{"formula": "orthorhombic CdGaON", "sg": "Pca2₁", "case": "Cu_{Cd}", "xc": "the study of a defect (r2SCAN, against HSE06's band edges)", "defect's formation energy in mid-gap, under the growth that favours it [eV]": 1.65}
{"formula": "Sr3Ti2O6", "sg": "I4/mmm", "xc": "r²SCAN", "net moment [μB per atom]": 0.0}
{"formula": "L10 iron palladium", "case": "face: (0 0 1)", "xc": "a learned potential, on slabs that it relaxed and DFT didn't", "mean surface energy of the equilibrium shape, from slabs that a learned potential relaxed and DFT didn't [J/m²]": 2.19, "share of the equilibrium shape on its main form of face, from slabs that a learned potential relaxed and DFT didn't [%]": 42, "flatness of the equilibrium shape, from slabs that a learned potential relaxed and DFT didn't": 1, "elongation of the equilibrium shape, from slabs that a learned potential relaxed and DFT didn't": 1.026, "sphericity of the equilibrium shape, from slabs that a learned potential relaxed and DFT didn't": 0.97, "share of the equilibrium shape on {001}, from slabs that a learned potential relaxed and DFT didn't [%]": 3}
{"formula": "(3 3 1) Heusler Co₂TiSn surface", "sg": "Fm3̄m", "xc": "r²SCAN", "work function [eV]": 3.9}
{"formula": "(3 1 1) cubic Co₂AlSn surface", "sg": "Fm3̄m", "xc": "r²SCAN", "work function [eV]": 4.3}
{"formula": "(1 0 0) tetragonal KCr₄O₈ surface", "sg": "I4/m", "xc": "the study of adsorption in BEEF-vdW (on RPBE's structures)", "spread of the adsorption energy of H over BEEF-vdW's ensemble [eV]": 0.23, "spread of the adsorption energy of O over BEEF-vdW's ensemble [eV]": 0.42, "spread of the adsorption energy of H less that of O over BEEF-vdW's ensemble [eV]": 0.63}
{"formula": "calcium-ferrite-type CaGa2O4", "sg": "Pnma", "xc": "G0W0 with the Bethe-Salpeter equation (from r2SCAN)", "energy of the lowest direct exciton by G0W0 and the Bethe-Salpeter equation [eV]": 5.58, "theoretical binding energy of the exciton that the optical gap counts [eV]": 0.26}
{"formula": "monoclinic K₂MoF₅", "sg": "C2/c", "xc": "HSE", "theoretical band gap [eV]": 4.0}
{"formula": "triclinic CdAlCl₄", "sg": "P1̄", "xc": "HSE", "theoretical least direct gap [eV]": 4.14}
{"formula": "orthorhombic LaYCu₃", "sg": "Cmcm", "xc": "r²SCAN", "energy of formation [eV per atom]": -0.2}
{"formula": "(0 1 2) orthorhombic MnFe₄ surface", "sg": "Fmmm", "xc": "r²SCAN", "surface energy [J/m²]": 2.2}
{"formula": "antiperovskite Nd₃AlC", "xc": "r²SCAN", "remark": "4f moments left out", "net moment [μB per atom]": 0.0}